Within mBEEF, a neutral missing Si atom (VSi) (site 7 of 8) in C1 Si8 Sn1 (space group Cm) (30-atom cell, from the pure elements) (remark: doubtful: it includes the strain energy of another functional's geometry) is found to have a ΔEf of 1.10 eV. Within GGA-PBEsol, samarium disulfide (space group P21/c) is found to have a N(E) within ~0.4 eV of EF of 2.348 states/eV per atom, a spin polarization around the Fermi energy of 94.59 % and a largest local spin magnetic moment μ_spin of 5.188 μ_B. the lanthanum orthoantimonate (001) surface (space group C2/c) (6.1 Å film) was studied in optB88-vdW, where its IP equals 5.68 eV. Within PET-OMat-S (machine-learned potential), Hg3 S1 Se2 (space group Cc) is found to have a K0 of 43 GPa. A neutral In antisite on the As site (InAs) (site 3 of 8) in Al3 As8 In5 (space group Pm) (32-atom cell) was studied in GGA-PBEsol, where its calculated highest occupied to lowest unoccupied eigenvalue gap equals 0.000 eV. Hf5 S2 Se10 Zr1 (space group P1) was studied in B3LYP, where its calculated band gap Eg equals 1.60 eV. Within GGA-PBEsol, a Te-on-Sb substitution (TeSb) in Ca3 In1 N1 Sb2 (space group Immm) (1 in 10) is found to have a ΔE_sub of -1.21 eV. The (101) surface of Ni3InAl2 (space group P4/mmm) (11.1 Å film) was studied in HSE, where its work function φ equals 4.17 eV.